Compound	Theory	Remark	Distance to the nearest Zn atom (at the easiest hop's saddle) [Å]	Height above the clean surface's outermost atom (at the easiest hop's saddle) [Å]	Bader charge (at the easiest hop's saddle) [e]	Magnitude of its Hirshfeld spin moment (at the easiest hop's saddle) [μB]
isolated Ru adatom on a pseudomorphic Zn monolayer on Cu(111)	r²SCAN+rVV10	functionals disagree on its spin; the added element's arrangement is assumed	2.41	1.74	-0.19	1.86